First-principles data

Crystal & Symmetry & Theory & Remark & Energy relative to the composition-weighted average of KLaC$_2$O$_6$ and KLaSi$_2$O$_6$ in their Pmn21 forms [meV atom⁻¹] \\
\hline
K2La2Si3CO12 & Pm & PBEsol & doubtful: the cell and its end members may not have kept one structure & 6.330 \\